Calculated properties

compound	space group	method	magnetic moment [μB per atom]
mohite (dicopper tin trisulfide)	Cc, No. 9	B3LYP	0.0
Hf6FeAl2	P-62m, No. 189	r2SCAN	0.0
InNb3O9	Cc	r2SCAN	0.0
ordered Mg0.75Zn0.25Te	Pmn21, No. 31	r2SCAN+rVV10	0.0